Simulation summary

amorphous mixed oxide of indium, gallium and zinc in the atomic proportions 2:3:1, O atom (bonded to 1 In and 2 Ga; 3.94 Å from the defect) at an O vacancy (charge 0; the missing O was bonded to 2 In, 1 Ga and 1 Zn; nearest metals Zn at 1.4 Å, In at 1.8 Å, In at 2.3 Å, Ga at 2.7 Å and Ga at 3.8 Å) / r²SCAN (remark: such values missed their lab check; a learned potential made the glass) / quadrupole coupling C_Q of ¹⁷O: 5.31 MHz / field-gradient asymmetry η: 0.30
Ga2O3 (amorphous), O atom (bonded to 3 Ga; 3.11 Å from the defect) at an O vacancy holding one H (charge +1; as H on metal; the missing O was bonded to 3 Ga; nearest metals Ga at 1.7 Å, Ga at 1.9 Å, Ga at 2.8 Å, Ga at 2.9 Å and Ga at 3.2 Å) / LAK on r2SCAN geometries (remark: such values missed their lab check; a learned potential made the glass) / quadrupole coupling C_Q of ¹⁷O: 5.82 MHz
amorphous ternary oxide containing indium and gallium in a mole ratio of 2 to 1, O atom (bonded to 4 In; to 3 In without the defect; 1.98 Å from the defect) at interstitial H (charge -1; as a hydroxyl; nearest metals Ga at 2.4 Å, In at 2.5 Å, In at 2.7 Å, In at 2.9 Å and In at 3.0 Å) / r²SCAN (remark: such values missed their lab check; a learned potential made the glass; the structure isn't a minimum in HSE06; it may ionize in a larger cell; metals trap two of the electrons, and in HSE06 such forms are almost never as stable as charge +1) / quadrupole coupling C_Q of ¹⁷O: 3.37 MHz / field-gradient asymmetry η: 0.54
amorphous ternary oxide containing indium and gallium in a mole ratio of 1 to 5, O atom (bonded to 2 In and 1 Ga; 3.95 Å from the defect) at an O vacancy (charge 0; the missing O was bonded to 1 In and 2 Ga; nearest metals Ga at 1.4 Å, In at 1.7 Å, Ga at 2.6 Å, Ga at 3.5 Å and Ga at 3.5 Å) / LAK on r2SCAN geometries (remark: such values missed their lab check; a learned potential made the glass; includes a lasting rearrangement of the glass) / quadrupole coupling C_Q of ¹⁷O: 4.95 MHz
amorphous mixed oxide of indium, gallium and zinc in the atomic proportions 2:1:2, O atom (bonded to 2 In and 1 Zn; 3.34 Å from the defect) at an O vacancy (charge +2; the missing O was bonded to 3 In; nearest metals In at 2.3 Å, In at 2.4 Å, In at 2.5 Å, Zn at 3.2 Å and In at 3.4 Å) / HSE06 on r2SCAN geometries (remark: such values missed their lab check; a learned potential made the glass; includes a lasting rearrangement of the glass) / quadrupole coupling C_Q of ¹⁷O: 4.63 MHz
amorphous ternary oxide containing gallium and zinc in a mole ratio of 1 to 1, O atom (bonded to 2 Ga and 1 Zn; 3.74 Å from the defect) at interstitial H (charge -1; as a hydroxyl; nearest metals Zn at 2.4 Å, Zn at 2.4 Å, Zn at 2.6 Å, Zn at 2.7 Å and Zn at 3.2 Å) / HSE06 on r2SCAN geometries (remark: such values missed their lab check; a learned potential made the glass; metals trap two of the electrons; includes a lasting rearrangement of the glass) / quadrupole coupling C_Q of ¹⁷O: 5.18 MHz
amorphous ternary oxide containing gallium and zinc in a mole ratio of 5 to 1, O atom (bonded to 3 Ga at 1.88 to 1.89 Å), non-defective cell, melt-quench realization 5 / r2SCAN with semicore states (remark: such values missed their lab check; a learned potential made the glass) / quadrupole coupling C_Q of ¹⁷O: 6.09 MHz
amorphous ternary oxide containing gallium and zinc in a mole ratio of 2 to 1, O atom (bonded to 1 Ga and 2 Zn at 1.81 to 1.95 Å), non-defective cell, melt-quench realization 7 / LAK on r2SCAN geometries (remark: such values missed their lab check; a learned potential made the glass; the sign means little, as η is near 1) / quadrupole coupling C_Q of ¹⁷O: -3.72 MHz
amorphous mixed oxide of indium, gallium and zinc in the atomic proportions 3:2:1, O atom (bonded to 3 Ga at 1.88 to 1.96 Å), non-defective cell, melt-quench realization 6 / r2SCAN with semicore states (remark: such values missed their lab check; a learned potential made the glass) / quadrupole coupling C_Q of ¹⁷O: 6.13 MHz
amorphous ternary oxide containing indium and zinc in a mole ratio of 1 to 2, O atom (bonded to 2 In and 2 Zn at 1.96 to 2.16 Å), non-defective cell, melt-quench realization 4 / LAK on r2SCAN geometries (remark: such values missed their lab check; a learned potential made the glass) / quadrupole coupling C_Q of ¹⁷O: 0.76 MHz
amorphous In-Ga oxide (In:Ga = 1:1), O atom (bonded to 1 In and 2 Ga at 1.83 to 2.21 Å), defect-free, quenched sample 6 / r2SCAN with semicore states (remark: such values missed their lab check; a learned potential made the glass) / quadrupole coupling C_Q of ¹⁷O: 6.70 MHz
amorphous ternary oxide containing gallium and zinc in a mole ratio of 1 to 5, O atom (bonded to 1 Ga and 3 Zn; 3.96 Å from the defect) at interstitial H (charge -1; as a hydroxyl; nearest metals Zn at 2.5 Å, Zn at 2.5 Å, Zn at 3.3 Å, Zn at 3.4 Å and Zn at 3.6 Å) / r²SCAN (remark: such values missed their lab check; a learned potential made the glass; it may ionize in a larger cell; metals trap two of the electrons, and in HSE06 such forms are almost never as stable as charge +1) / quadrupole coupling C_Q of ¹⁷O: 2.83 MHz / field-gradient asymmetry η: 0.54
amorphous mixed oxide of indium, gallium and zinc in the atomic proportions 1:4:1, O atom (bonded to 1 Ga and 2 Zn at 1.81 to 1.98 Å), non-defective cell, melt-quench realization 5 / LAK on r2SCAN geometries (remark: such values missed their lab check; a learned potential made the glass; the sign means little, as η is near 1) / quadrupole coupling C_Q of ¹⁷O: -4.50 MHz
amorphous Ga-Zn oxide (Ga:Zn = 1:2), O atom (bonded to 1 Ga and 2 Zn; 2.82 Å from the defect) at an O vacancy holding one H (charge +1; as H on metal; the missing O was bonded to 1 Ga and 3 Zn; nearest metals Ga at 1.8 Å, Zn at 2.0 Å, Zn at 2.3 Å, Zn at 3.1 Å and Ga at 3.4 Å) / LAK on r2SCAN geometries (remark: such values missed their lab check; a learned potential made the glass; includes a lasting rearrangement of the glass) / quadrupole coupling C_Q of ¹⁷O: 5.27 MHz
amorphous mixed oxide of indium, gallium and zinc in the atomic proportions 3:1:1, O atom (bonded to 3 In; 2.87 Å from the defect) at an O vacancy holding two H (charge 0; as two H on metals; the missing O was bonded to 1 In and 2 Ga; nearest metals Ga at 2.0 Å, Ga at 2.2 Å, In at 2.7 Å, In at 3.4 Å and In at 3.6 Å) / LAK on r2SCAN geometries (remark: such values missed their lab check; a learned potential made the glass) / quadrupole coupling C_Q of ¹⁷O: 3.26 MHz
amorphous ternary oxide containing indium and gallium in a mole ratio of 1 to 2, O atom (bonded to 3 Ga at 1.87 to 1.91 Å), non-defective cell, melt-quench realization 5 / LAK on r2SCAN geometries (remark: such values missed their lab check; a learned potential made the glass) / quadrupole coupling C_Q of ¹⁷O: 5.52 MHz